Formula, Space group, System, Theory, Average distance from each atom to its closest neighbor [Å], Extent of the slab's atomic coordinates along the surface normal [Å], Minimum atomic pair distance r_min [Å]
La4Sn2O, I4/mmm, "(100) surface, 12.1 Å film", DFT (r2SCAN), 2.872, 10.34, 2.408
Ti3Ni3Ge2Si(10-10), "P-62m, No. 189", 16.0 Å thick layer, DFT (r2SCAN), 2.430, 14.79, 2.328
Pd2Ni2Zn3(100), "R-3m, No. 166", 10.0 Å thick layer, DFT (PBEsol), 2.458, 9.296, 2.399
Y2CoAl(110), "P4/mmm, No. 123", 7.2 Å thick layer, DFT (r2SCAN), 2.953, 5.047, 2.787